Calculated properties

[r2SCAN] YNiGe(112) (space group I41md): CH4 adsorption energy ΔE_ads in the molecular state from r2SCAN = -0.18 eV
[r2SCAN] Zr3Ni6Be2 (space group Im-3m): average formation energy E_f for a vacancy set = 1.92 eV